Ag2Cs3Cl2Br3 in I4/mmm, No. 139, -1% uniaxial strain parallel to [110]
functional: DD-r2SCANH+SOC
theoretical energy gap: 5.41 eV

Al3CuRh2 in Cmmm, No. 65
functional: HISS
lowest zone-center optical phonon frequency (negative if imaginary): 76.21 cm-1

SbAlSe3 in R3m, No. 160
functional: MACE-MPA-0+D3(BJ) (machine-learned potential)
C44: 11.08 GPa
Poisson's ratio (Voigt–Reuss–Hill average): 0.297

Al2In5Sb7 in R3m, No. 160
functional: PBEsol
remark: doubtful: the gap is so narrow that the bands may be crossed or inverted
theoretical E_g (direct): 0.039 eV

hexagonal close-packed Rh, at p = 4 GPa
functional: PBEsol+SOC
electronic density of states near the Fermi level (within about 0.2 eV): 1.626 states/eV per atom

AlB2N3 in Cm, No. 8
functional: vdW-DF-cx
theoretical energy gap: 2.58 eV

AlGa2ScN4 in P-4m2, No. 115
functional: PBEsol
C13: 144.2 GPa
C33: 243.0 GPa
C44: 75.21 GPa
Poisson's ratio (Voigt–Reuss–Hill average): 0.326
longitudinal wave speed c_L in a polycrystal: 7.604 km/s
v_t (polycrystal): 3.867 km/s

Ag4TiMg3 in P4/mmm, No. 123, keeping the Mg3ScAg4 lattice
functional: SOGGA
electronic density of states near the Fermi level (within about 0.2 eV): 0.622 states/eV per atom

NaYSTe in Cmmm, No. 65
functional: HSE06
electron band mass: 0.37 mₑ

SnCa2Se2S2 in Pbam, No. 55
functional: SevenNet-0 (machine-learned potential)
bulk elastic modulus: 25 GPa

AlIn3P4 in I-42m, No. 121, -2.4% (100) biaxial strain
functional: r2SCAN
volume per atom: 23.7 Å³/atom

LiNa7O4 in Imm2, No. 44
functional: r2SCAN
volume per atom: 15.3 Å³/atom

Al2GaN3 in P63mc, No. 186
functional: r2SCAN
volume per atom: 10.7 Å³/atom

InKC2O6 in R-3, No. 148, +1.6% biaxial (0001) strain at constant perpendicular cell length
functional: TM
E_strain: 2.679 meV atom⁻¹
⟨σ_∥⟩ (tension positive): 2.585 GPa

CsAlSeS in Ama2, +0.5% uniaxial strain along [001]
functional: PBEsol
E_strain: 0.030 meV atom⁻¹
uniaxial stress (+ tensile, − compressive): 0.055 GPa

BiCoS in Pmn21, No. 31
functional: HSE12s
volume per atom: 18.3 Å³/atom